Computed values

At the r²SCAN+rVV10 level, CuPdAs (space group F-43m) shows an electronic density of states near the Fermi level (within about 0.2 eV) of 0.485 states/eV per atom and a mean Fermi velocity ⟨vF⟩ of 8.136 10⁵ m/s.
At the LAK level, Zn3CoN (space group P4/mmm) (-1% uniaxial strain along [001]) shows an electronic density of states near the Fermi level (within about 0.2 eV) of 0.254 states/eV per atom, a spin polarisation of the electronic states near the Fermi level of -16.94 % and a largest single-site spin moment (m_max) of 1.102 μ_B.
According to PBEsol+D3(BJ), rhombohedral SrAg4As2 (space group R-3m) has an electronic density of states near the Fermi level (within about 0.2 eV) of 0.121 states/eV per atom.
At the PBEsol level, tetragonal PbSn4 (space group I4/m) (remark: doubtful) shows an electronic density of states near the Fermi level (within about 0.2 eV) of 0.481 states/eV per atom.
At the PBEsol level, tetragonal Zn2Cu2La (space group I4/mmm) (+3% biaxial strain parallel to (110), zero out-of-plane strain) shows an electronic density of states near the Fermi level (within about 0.2 eV) of 0.663 states/eV per atom, an E_strain of 16.73 meV/atom and a mean in-plane stress (negative in compression) of 4.714 GPa.
According to r²SCAN+SOC, orthorhombic YC (space group Cmcm) has an electronic density of states near the Fermi level (within about 0.2 eV) of 0.420 states/eV per atom and a mean Fermi velocity ⟨vF⟩ of 4.683 10⁵ m/s.
At the HSE06 level, rhombohedral AgAs3 (space group R-3m) shows an electronic density of states near the Fermi level (within about 0.2 eV) of 0.423 states/eV per atom and a mean Fermi velocity ⟨vF⟩ of 9.684 10⁵ m/s.
At the PBEsol level, tetragonal Sc2SbSe (space group P4/mmm) shows an electronic density of states near the Fermi level (within about 0.2 eV) of 0.448 states/eV per atom, a mean Fermi velocity ⟨vF⟩ of 5.526 10⁵ m/s, a modulus of rigidity (Hill average) of 45.13 GPa, an isotropic Young's modulus in the Voigt–Reuss–Hill (VRH) scheme of 113.7 GPa, a C11 of 132.2 GPa and a C12 of 78.07 GPa.